Formula & Space group & System & Theory & Remark & Result \\
\hline
Al2 Mg1 O6 Ti1 & R3, rhombohedral & Si-on-Al substitution, site 3a: 0 0 0.21 & hybrid DFT (HSE06) & - & transition level above valence band (+1/0) 4.55 eV; transition level below conduction band (+1/0) 0.69 eV \\
Pb2Ti3O8 & C2/m & Pb vacancy & r2SCAN+rVV10 with HSE06 band edges & further charges may be stable & transition level above valence band (+2/-2) 0.24 eV; transition level below conduction band (+2/-2) 2.58 eV \\
magnesium tellurite molybdate & P2$_{1}$2$_{1}$2, orthorhombic & missing O atom, direct coordinates 0.15 0.28 0.57, Wyckoff symbol 4c & hybrid DFT (HSE06) & - & transition level above valence band (+2/+1) 2.59 eV; transition level below conduction band (+2/+1) 1.60 eV; transition level above valence band (+1/-2) 3.54 eV; transition level below conduction band (+1/-2) 0.65 eV \\
Ca7NbSi4O17F & Pc & F vacancy & r2SCAN with HSE06 band edges & - & transition level above valence band (+1/0) 4.50 eV; transition level below conduction band (+1/0) 1.08 eV \\
Ga1 Se2 & P1, triclinic & missing Ga atom, site 1a: 0 0 0 & hybrid DFT (HSE06) & - & transition level above valence band (-2/-3) 1.12 eV; transition level below conduction band (-2/-3) 0.48 eV \\
O4 Y2 Zn1 & C2/m, monoclinic & Mg-on-Y substitution, crystallographic site 4i, (x, y, z) = (0.11, 0, 0.45) & hybrid DFT (HSE06) & - & transition level above valence band (+1/-1) 1.12 eV; transition level below conduction band (+1/-1) 3.51 eV \\
gamma-BiBO & - & Ge-on-B substitution, Wyckoff position 4e at (0.32, 0.66, 0.79) & r2SCAN with HSE06 band edges & - & transition level above valence band (+1/-1) 3.64 eV; transition level below conduction band (+1/-1) 1.30 eV \\
As4 Be1 Cd1 Sn2 & I$\bar{4}$, tetragonal & Sb-on-Sn substitution, Wyck. 2d, x/a = 0, y/b = 0.5, z/c = 0.75 & hybrid DFT (HSE06) & - & transition level above valence band (+1/0) 0.83 eV; transition level below conduction band (+1/0) 0.00 eV \\
Mg3TeO6 & R-3 & N on O's site, site 18f at 0.03 0.19 0.88 & hybrid DFT (HSE06) & - & transition level above valence band (+1/0) 1.31 eV; transition level below conduction band (+1/0) 3.79 eV; transition level above valence band (0/-1) 2.66 eV; transition level below conduction band (0/-1) 2.44 eV \\
Ba3As2P4O16 & C2/c & Se on As's site & hybrid DFT (HSE06) & - & transition level above valence band (+1/-1) 2.67 eV; transition level below conduction band (+1/-1) 3.50 eV \\
AlTaO4 & Pbcn & Ta vacancy & hybrid DFT (HSE06) & - & transition level above valence band (0/-1) 1.83 eV; transition level below conduction band (0/-1) 3.13 eV; transition level above valence band (-1/-2) 1.88 eV; transition level below conduction band (-1/-2) 3.08 eV; transition level above valence band (-2/-3) 1.92 eV; transition level below conduction band (-2/-3) 3.04 eV \\
Ba3Hf2O7 & I4/mmm & O vacancy, site 2b at 0 0 0.5 & DD-RSH-CAM & further charges may be stable & transition level above valence band (+2/+1) 4.11 eV; transition level below conduction band (+2/+1) 2.30 eV; transition level above valence band (+1/0) 5.17 eV; transition level below conduction band (+1/0) 1.24 eV \\
B6 Ba2 Mg1 O12 & R$\bar{3}$, rhombohedral & K-on-Ba substitution & r2SCAN with HSE06 band edges & further charges may be stable & transition level above valence band (0/-1) 1.68 eV; transition level below conduction band (0/-1) 5.52 eV \\
rhombohedral BiAlO$_{3}$ & R3c, rhombohedral & H interstitial & DD-RSH-CAM & - & transition level above valence band (+1/-1) 4.38 eV; transition level below conduction band (+1/-1) 0.31 eV \\
ordered AgSn$_{0.5}$Ge$_{0.5}$S$_{2}$ & Pmn2$_{1}$, orthorhombic & N-on-S substitution, site 2a: 0 0.66 0.61 & r2SCAN with HSE06 band edges & - & transition level above valence band (0/-1) 0.35 eV; transition level below conduction band (0/-1) 1.84 eV \\
monoclinic scandium(III) oxide & - & N-on-O substitution, site 2a: 0 0 0 & r2SCAN with HSE06 band edges & further charges may be stable & transition level above valence band (+3/+2) 1.19 eV; transition level below conduction band (+3/+2) 4.04 eV; transition level above valence band (+2/0) 1.36 eV; transition level below conduction band (+2/0) 3.87 eV; transition level above valence band (0/-1) 1.65 eV; transition level below conduction band (0/-1) 3.58 eV \\
alpha-rhombohedral elemental boron & - & H interstitial & hybrid DFT (HSE06) & - & transition level above valence band (+1/-1) 1.34 eV; transition level below conduction band (+1/-1) 0.76 eV \\
monoclinic Sr$_{2}$ScSbO$_{6}$ & - & Tm-on-Sr substitution & hybrid DFT (HSE06) & 4f levels left out & transition level above valence band (+1/-1) 4.57 eV; transition level below conduction band (+1/-1) 1.13 eV \\
beta-strontium imide & - & Si-on-N substitution & hybrid DFT (HSE06) & further charges may be stable & transition level above valence band (+3/+1) 1.71 eV; transition level below conduction band (+3/+1) 1.46 eV; transition level above valence band (+1/-1) 1.72 eV; transition level below conduction band (+1/-1) 1.45 eV \\
potassium hexahydroxyplumbate & R$\bar{3}$, rhombohedral & missing O atom & DD-RSH-CAM & further charges may be stable & transition level above valence band (+2/+1) 3.85 eV; transition level below conduction band (+2/+1) 2.12 eV; transition level above valence band (+1/0) 4.78 eV; transition level below conduction band (+1/0) 1.19 eV \\
inverse spinel magnesium orthostannate & Imma, orthorhombic & missing Mg atom, direct coordinates 0.25 0.25 0.25, Wyckoff symbol 4c & r2SCAN with HSE06 band edges & - & transition level above valence band (-1/-2) 2.71 eV; transition level below conduction band (-1/-2) 1.77 eV \\
Ag1 Al1 Se4 Zn2 & I$\bar{4}$2m, tetragonal & N-on-Se substitution & DD-RSH-CAM & further charges may be stable & transition level above valence band (+1/-1) 0.47 eV; transition level below conduction band (+1/-1) 2.36 eV \\
pyrochlore yttrium digermanate & - & H interstitial & r2SCAN with HSE06 band edges & - & transition level above valence band (+1/-1) 4.14 eV; transition level below conduction band (+1/-1) 1.05 eV \\
monoclinic arsenic(III) selenide & P2$_{1}$/c, monoclinic & N-on-Se substitution, Wyckoff position 4e at (0.13, 0.62, 0.6) & hybrid DFT (HSE06) & - & transition level above valence band (+1/-1) 0.62 eV; transition level below conduction band (+1/-1) 1.45 eV \\
As1 Bi1 Ir2 Ti2 & Pm, monoclinic & Te-on-As substitution, site multiplicity 1, Wyckoff letter b, coordinates 0.62, 0.5, 0.39 & r2SCAN with HSE06 band edges & further charges may be stable & transition level above valence band (+1/0) 1.18 eV; transition level below conduction band (+1/0) 0.07 eV \\
Rh2O3(II)-type aluminium oxide & - & missing Al atom & r2SCAN with HSE06 band edges & - & transition level above valence band (-2/-3) 3.29 eV; transition level below conduction band (-2/-3) 4.20 eV \\
Bi3 In1 Se8 Sn2 & C2/m, monoclinic & H interstitial & r2SCAN+rVV10 with HSE06 band edges & - & transition level above valence band (+1/0) 0.65 eV; transition level below conduction band (+1/0) 0.00 eV \\
zinc-blende GaAs & F-43m & Ga on As's site next to Ga on As's site & hybrid DFT (HSE06) & - & transition level above valence band (+2/+1) 0.06 eV; transition level below conduction band (+2/+1) 1.29 eV; transition level above valence band (+1/0) 0.21 eV; transition level below conduction band (+1/0) 1.14 eV; transition level above valence band (0/-1) 0.35 eV; transition level below conduction band (0/-1) 1.00 eV \\
SrSiO3 & P-1 & Si vacancy, site 2i at 0.38 0.66 0.71 & hybrid DFT (HSE06) & - & transition level above valence band (-2/-4) 4.34 eV; transition level below conduction band (-2/-4) 1.85 eV \\
ZnPdF6 & R-3 & Cl on F's site & r2SCAN with HSE06 band edges & - & transition level above valence band (+1/0) 1.25 eV; transition level below conduction band (+1/0) 2.62 eV \\
hexagonal La2O3 & P-3m1 & Zr on La's site next to a vacancy of La & hybrid DFT (HSE06) & - & transition level above valence band (-2/-3) 5.06 eV; transition level below conduction band (-2/-3) 0.25 eV \\
Zr2N2Se & P63/mmc & C on N's site & r2SCAN with HSE06 band edges & - & transition level above valence band (+3/+2) 0.06 eV; transition level below conduction band (+3/+2) 1.10 eV; transition level above valence band (0/-1) 0.27 eV; transition level below conduction band (0/-1) 0.88 eV \\